With r²SCAN, we obtain for the (111) surface of YB6 in Pm-3m a DFT-r2SCAN adsorption energy of atomic oxygen of -1.469 eV.
With r²SCAN, we obtain for a (130)-oriented surface of orthorhombic Zr3SiC in Cmcm a DFT-r2SCAN adsorption energy of atomic oxygen of -3.515 eV.
With r²SCAN, we obtain for a (001)-oriented surface of tetragonal Al12Pb in I4/mmm (slab: large) a DFT-r2SCAN adsorption energy of atomic oxygen of -1.767 eV.
With r²SCAN, we obtain for the (10-14) surface of Hf2CN in R-3m a DFT-r2SCAN adsorption energy of atomic oxygen of -0.171 eV.
Calculations on a (001)-oriented surface of orthorhombic Co3CuGa4 in Pmmm with r²SCAN yield a DFT-r2SCAN adsorption energy of atomic oxygen of -0.05 eV.
Calculations on the (110) surface of Fe3NiAs8 in P2/m with r²SCAN yield a DFT-r2SCAN adsorption energy of atomic oxygen of 0.92 eV, a DFT-r2SCAN adsorption energy of atomic carbon of 3.64 eV and an E_ads(C) − E_ads(O) (r2SCAN) of 2.72 eV.
With r²SCAN, we obtain for a (112)-oriented surface of tetragonal CaYPd6 in P4/mmm a DFT-r2SCAN adsorption energy of atomic oxygen of 0.00 eV, a CO adsorption energy (r2SCAN) of -2.46 eV and a ΔE(O*) − ΔE(CO*) computed with r2SCAN of 2.462 eV.
With r²SCAN, we obtain for the (210) surface of V6AuAl in Pm-3 a DFT-r2SCAN adsorption energy of atomic oxygen of -2.988 eV.